* a vacancy of Cu in amorphous Cu50Ta50, mean over sites: DFT-r2SCAN (remark: not checked against measurements; a learned potential made the glass; only 2 sites gave a value; sites were chosen for an easy hop of the host's atom) vacancy-mediated migration barrier of an adjacent Cu atom into the empty site 0.77 eV